Within r²SCAN, K substituting for Al (KAl) in ScAl [Pm-3m, #221] (remark: not checked against measurements) is found to have a solution energy (against bulk K and bulk Al) of 4.49 eV. A random O atom in amorphous In-Ga mixed oxide with a molar In-to-Ga ratio of 3:1 (no defects introduced) was studied in LAK with a full core hole on r²SCAN geometries (remark: such values missed their lab check; a learned potential made the glass), where its centroid of the O K-edge absorption (over 528 to 548 eV, with 1 eV broadening, calibrated to ZnO's measured peak, highest of 64 sites) equals 538.91 eV, its scatter (1σ) of the centroid of the O K-edge absorption (over 64 sites) equals 0.25 eV, its centroid of the O K-edge absorption (over 528 to 548 eV, with 1 eV broadening, calibrated to ZnO's measured peak, mean over the 12 sites where it's bonded to 2 In and 1 Ga) equals 538.39 eV, its centroid of the O K-edge absorption (over 528 to 548 eV, with 1 eV broadening, calibrated to ZnO's measured peak, mean over the 6 sites where it's bonded to 2 In and 2 Ga) equals 538.48 eV, its centroid of the O K-edge absorption (over 528 to 548 eV, with 1 eV broadening, calibrated to ZnO's measured peak, mean over the 11 sites where it's bonded to 3 In) equals 538.21 eV and its centroid of the O K-edge absorption (over 528 to 548 eV, with 1 eV broadening, calibrated to ZnO's measured peak, mean over the 16 sites where it's bonded to 3 In and 1 Ga) equals 538.38 eV. The etch step (*N)SiF3 + HF(g) + H2O(g) → *NH + H2O(g) + SiF4(g) (HF breaking the last Si-N back bond, with H2O as the proton's relay; once the site has reacted with 2 HF) on β-Si3N4(0001) (OH: 6.0 nm⁻², NH: 6.0 nm⁻²) (1.50 nm² supercell) was studied in HSE06-D3(BJ)//r²SCAN+rVV10 with a ωB97M-V cluster correction (remark: not checked against measurements; the adsorbed state has already changed a bond; the reference surface relaxed to a lower form; the surface is metastable, as it has a lower form), where its co-adsorption energy of both molecules before reaction (negative if bound) equals -1.12 eV. Within HSE06 ΔSCF on r²SCAN+rVV10 geometries, a surface O atom (bonded to 2 Hf, and to Hf of the adsorbate; 0.1 Å below the adsorbate-free surface's top heavy atom; O-Hf 2.07 to 2.14 Å, O-adsorbate Hf 2.02 Å; one of 2 alike) beside the adsorbed product of the step O-H* + (O)2Hf(NEtMe)2* → (O)3Hf(NEtMe)* + HNEtMe (earlier: Hf(NEtMe)4 binds at O-H and loses NEtMe as HNEtMe, then the grafted group loses NEtMe as HNEtMe to another O-H) on surface-hydroxylated m-HfO2(001) (7.6 OH_br/nm²) (0.95 nm⁻² coverage) (remark: its lab check passed, but had no case like this; the product may have lower forms) is found to have a core-level O 1s binding energy (from the vacuum level of the adsorbate-free surface, calibrated to one measured line) of 535.10 eV and a core-level O 1s binding-energy shift (relative to the substrate's own line) of -0.21 eV. Randomly distributed C_Ru substitutional defects in RuSi (ruthenium monosilicide) [Pm-3m, #221] (mean over directions with stationary atoms, defect-to-lattice-site ratio 6.1:100, or 12% of the ruthenium positions) was studied in PBEsol + Kubo-Greenwood (remark: the lattice partly rebuilt itself on relaxing), where its residual resistivity equals 147 μΩ cm and its residual resistivity per defect concentration equals 24 μΩ cm per % of sites. Within r²SCAN on rescaled PBEsol geometries, an unsupported (111) film with a thickness of 3 nm, made of Co (cobalt) [Fm-3m, #225] (at 300 K, for charge transport in the [1-21] direction in a slab of 15 atomic planes) (remark: not checked against measurements) is found to have a ballistic conductance per width of 42.2 G₀/nm, a ballistic conductance per cross-sectional area of 1.08 ×10¹⁵ S/m², a ratio to the bulk's ballistic conductance per area of 0.849, a ratio to the bulk's conductivity (at the same constant relaxation time) of 0.854 and a share of the ballistic conductance in the majority spin channel of 49 %. Within DD-r²SCAN + one-dimensional multiphonon theory with HSE06 coupling, Ni substituting for Hf (NiHf) in HfSiO4 (hafnium orthosilicate) [I41/amd, #141] (N↑ − N↓ equivalent to 3 μB at q = +1 and 2 μB at q = 0) (remark: such values missed their lab check badly, and real capture can be far faster) is found to have a direct multiphonon capture cross-section at 300 K (hole capture at charge 0) of 1.6e-16 cm². Within DD-PBE0 on HSE06 geometries, a Ga-site vacancy complexed with an As-on-Ga antisite (VGa–AsGa) in GaAs (gallium(III) arsenide) (charge -2, spin 1/2, about Cs symmetry, nucleus: As with 3 Ga at 2.43 to 2.44 Å, 7.84 Å from the atom with the most spin) (remark: the isotropic part lacks core polarization) is found to have an isotropic ⁷⁵As hyperfine coupling a of 92.9 MHz and an axial ⁷⁵As hyperfine coupling b (A∥ = a + 2b) of 5.13 MHz. A surface In atom (bonded to 5 O, and to Cl of the adsorbate; 1.1 Å below the adsorbate-free surface's top heavy atom; one of 3 alike) beside reacted ZrCl4 (split into Cl3Zr (on In and O) and Cl (on In)) on bare bixbyite In2O3(111) (coverage 0.56 per nm²) was studied in HSE06 ΔSCF on r²SCAN+rVV10 geometries (remark: its lab check passed, but had no case like this; its calibration, in a metal, may not carry over; other products may be lower), where its core-level In 3d5/2 binding energy (from the vacuum level of the adsorbate-free surface, calibrated to one measured line) equals 449.85 eV. Within transition-state theory on HSE06-D3(BJ)//r²SCAN+rVV10, the etch step (*Ge)3GeF + HCl(g) → (*Ge)2GeClF + *GeH (HCl breaking the Ge-Ge back bond) on Ge(111) with one F on each top Ge atom (surface unit cell of 1.25 nm²) (remark: r2SCAN+rVV10 missed its lab check on barriers) is found to have a log10 of the rate of crossing the barrier in s⁻¹ (from the gas at 1 Torr, per free site, 25 °C) of -22.5, a log10 of the rate of crossing the barrier in s⁻¹ (from the gas at 1 Torr, per free site, 250 °C) of -11.7, a log10 of the rate of crossing the barrier in s⁻¹ (from the gas at 1 Torr, per free site, 600 °C) of -5.8 and a log10 of the rate constant of crossing the barrier in s⁻¹ (from the adsorbed state, 25 °C) of -14.8. A Zn atom (bonded to 5 O at 1.94 to 2.43 Å) in amorphous Ga-Zn oxide (Ga:Zn = 5:1) (defect-free, quenched sample 5) was studied in r²SCAN with semicore states (remark: such values missed their lab check; a learned potential made the glass), where its quadrupole coupling C_Q of ⁶⁷Zn equals 21.1 MHz. An O atom (bonded to 1 In and 2 Ga; 3.45 Å from the defect) at an O vacancy holding two H (charge 0; as two H on metals; the missing O was bonded to 2 In and 2 Ga; nearest metals Ga at 2.2 Å, Ga at 2.2 Å, In at 2.3 Å, In at 2.8 Å and In at 3.4 Å) in amorphous In-Ga mixed oxide with a molar In-to-Ga ratio of 1:1 was studied in r²SCAN (remark: not checked against measurements; a learned potential made the glass; with the core hole its sign may differ), where its initial-state O 1s binding-energy shift (relative to its element's mean in the defect-free film) equals -0.39 eV and its initial-state O 1s binding-energy shift (relative to the same atom without the defect) equals 0.09 eV.